Computed values

r²SCAN-D4//ωB97X-D3(BJ) predicts that the product complex for the gas-phase ligand-exchange reaction IrCl3 + SiH2Cl2 → IrHCl2 + SiHCl3 (total spin 1) (remark: not checked against measurements; strong spin-orbit coupling is left out) has an enthalpy minus the summed enthalpies of the isolated reactants, all at 298 K of -119.9 kJ/mol.

HISS gives Rh replacing Ga in GaAs (spin state with total moment 2 μB for defect charge 0 and 3 μB for defect charge -1) (remark: the spin is unsure) a configuration-coordinate difference ΔQ between the q = 0 and q = -1 equilibrium geometries of 2.46 amu^½ Å and a maximum ionic displacement between the 0 and -1 charge states of 0.11 Å.

LAK on r²SCAN geometries predicts that an In atom (bonded to 5 O; 2.93 Å from the defect) at interstitial H (charge -1; as a hydroxyl; nearest metals Zn at 2.5 Å, Zn at 2.6 Å, Zn at 2.7 Å, In at 2.9 Å and Zn at 3.2 Å) in amorphous indium zinc oxide with an atomic In:Zn ratio of 1:1 (remark: such values missed their lab check, which had only other elements; a learned potential made the glass; it may ionize in a larger cell; metals trap two of the electrons, and in HSE06 such forms are almost never as stable as charge +1) has a ¹¹⁵In NQCC (C_Q) of 299 MHz.

ωB97M-V/SMD//B3LYP-D4 predicts that the second intermediate in the aqueous cleavage of the Si-N bond of SiCl(OH)2-NHSiH3 (a cluster model of nitride with leftover Cl) by HO2⁻ (keeping its O-O bond) (3 further explicit waters, etchant at 1 mol/L, associative path; at this point: adduct) has a Wiberg bond index (WBI) for the Si-N bond to the departing group of 0.47, a central Si atomic charge (IAO) of 1.73 e and an IAO atomic charge on the departing N atom of -0.97 e.